Within GGA-PBE, RuAl₂ [No. 139] (+0.5% (001) biaxial strain) is found to have an elastic strain energy of 0.656 meV/atom and a mean in-plane stress (negative in compression) of 1.548 GPa. Within GGA-PBEsol, Pb2MgSSe2 [Immm] (+2% biaxial strain in the (010) plane) is found to have an elastic strain energy of 8.957 meV/atom and a mean in-plane stress (negative in compression) of 2.752 GPa. ZrVMoSi6 [P2] (-0.8% biaxial strain in the (001) plane) was studied in PET-MAD-S 1.6 (machine-learned potential), where its elastic strain energy equals 2.292 meV/atom and its mean in-plane stress (negative in compression) equals -3.297 GPa. Within r²SCAN, Sc₂InAlO₆ [No. 146] (+2% biaxial (0001) strain at constant perpendicular cell length) (remark: doubtful: two programs disagree under PBEsol) is found to have an elastic strain energy of 13.34 meV/atom. 1T-SnSSe (-1.2% (0001) biaxial strain) was studied in SevenNet-0+D3(BJ) (machine-learned potential), where its elastic strain energy equals 2.377 meV/atom and its mean in-plane stress (negative in compression) equals -1.386 GPa. Within MACE-MPA-0 (machine-learned potential), InAlO3 [R32] (+1% biaxial strain in the (0001) plane) is found to have an elastic strain energy of 2.689 meV/atom and a mean in-plane stress (negative in compression) of 3.925 GPa. Within LDA, In₂O₂ClBr [No. 25] (+2.25% shear deformation between [100] and [001]) is found to have an elastic strain energy of 0.481 meV/atom and a σ_shear of 0.343 GPa. Within Tersoff (force field), SiGe [P3m1] (+2.25% shear strain between [1-100] and [0001]) is found to have an elastic strain energy of 1.722 meV/atom and a σ_shear of 1.150 GPa. Within SevenNet-l3i5 (machine-learned potential), Ni4GeSi3 [Pm] (+2.4% biaxial strain in the (010) plane, other dimensions held) is found to have an elastic strain energy of 14.52 meV/atom and a mean in-plane stress (negative in compression) of 7.274 GPa. Within LDA, MgBi₂TiO₆ [No. 146] (-1.6% (0001) biaxial strain) is found to have an elastic strain energy of 6.829 meV/atom and a mean in-plane stress (negative in compression) of -5.469 GPa. Within MACE-MPA-0 (machine-learned potential), WSiC₂ [No. 122] (+2% biaxial (001) strain at constant perpendicular cell length) is found to have an elastic strain energy of 13.25 meV/atom and a mean in-plane stress (negative in compression) of 8.676 GPa. Within EAM (force field), FePt₃Ni₂ [No. 10] (+0.8% (001) biaxial strain) is found to have an elastic strain energy of 1.437 meV/atom and a mean in-plane stress (negative in compression) of 2.257 GPa. Within LDA, HfSSe [No. 156] (-1% (0001) biaxial strain) is found to have an elastic strain energy of 2.334 meV/atom and a mean in-plane stress (negative in compression) of -1.778 GPa. Within MACE-MPA-0 (machine-learned potential), HfTiSi2 [P21/m] (+2% biaxial strain in the (100) plane) is found to have an elastic strain energy of 13.04 meV/atom and a mean in-plane stress (negative in compression) of 6.272 GPa. BaCaNb₂O₆ [No. 123] (-3% (001) biaxial strain) was studied in PET-OMat-S (machine-learned potential), where its elastic strain energy equals 30.69 meV/atom and its mean in-plane stress (negative in compression) equals -12.63 GPa. Ti₂NbN₃ [No. 47] (+1.5% shear deformation between [001] and [010]) was studied in PET-OMat-S (machine-learned potential), where its elastic strain energy equals 0.686 meV/atom and its σ_shear equals 1.506 GPa. Within GGA-PBE, Li₂GaAlGe₂ [No. 160] (+5.4% shear deformation between [112̄0] and [0001]) is found to have an elastic strain energy of 6.999 meV/atom and a σ_shear of 2.241 GPa. Mo₅Ag [No. 10] (+2% axial strain in the [001] direction) was studied in EAM (force field), where its elastic strain energy equals 5.189 meV/atom and its uniaxial stress σ (positive in tension) equals 5.163 GPa. CaCu5-type LaCo₅ (+2% biaxial (0001) strain at constant perpendicular cell length) was studied in GGA-PBE (remark: doubtful), where its elastic strain energy equals 9.023 meV/atom. NbW3Se8 [Imm2] (-3% uniaxial strain along [001]) was studied in PBE+D3(BJ), where its elastic strain energy equals 10.94 meV/atom and its uniaxial stress σ (positive in tension) equals -5.862 GPa. Within GFN1-xTB (tight binding), ordered In₀.₆₂₅Ga₀.₃₇₅N [No. 81] (-0.5% (001) biaxial strain) is found to have an elastic strain energy of 0.271 meV/atom and a mean in-plane stress (negative in compression) of -0.576 GPa. Within MACE-MPA-0 (machine-learned potential), TlTe [I4/mcm] (+2% biaxial strain in the (100) plane, other dimensions held) is found to have an elastic strain energy of 4.767 meV/atom and a mean in-plane stress (negative in compression) of 1.046 GPa. Within PET-MAD-S 1.6 (machine-learned potential), PtPdSi2 [Pmn21] (-1% uniaxial strain along [100]) is found to have an elastic strain energy of 0.544 meV/atom and a uniaxial stress σ (positive in tension) of -1.175 GPa. Pb4SnSe5 [R-3m] (+1% biaxial strain in the (0001) plane, other dimensions held) was studied in GFN1-xTB (tight binding), where its elastic strain energy equals 3.269 meV/atom and its mean in-plane stress (negative in compression) equals 2.028 GPa.